## thallium aluminum sulfate in P-3m1
r2SCAN results
computed band gap: 5.62 eV

## MgCu2Tl2O4 in I4/mmm
r2SCAN+rVV10 results
maximum local magnetic moment: 0.51 μ_B
Js: 0.00 T
lowest energy among non-FM spin configurations, referenced to FM: -57 meV per magnetic atom

## Ta2O3I4 in I41
r2SCAN results
volume per atom: 31.2 A^3/atom

## ZrFeI in P-3m1, no spin
r2SCAN+rVV10 results
computed band gap: 0.00 eV